1. CN2Ta2W (Amm2): r²SCAN compression modulus 328 GPa